rhombohedral Na2MoBr6 (space group No. 148) by HSE06 (remark: doubtful: it includes the strain energy of another functional's geometry) => ΔHf -1.17 eV per atom
tetragonal Hf2Nb2Ga (space group No. 139) by PBEsol => resistivity ρ at 300 K 30.3 μΩ-cm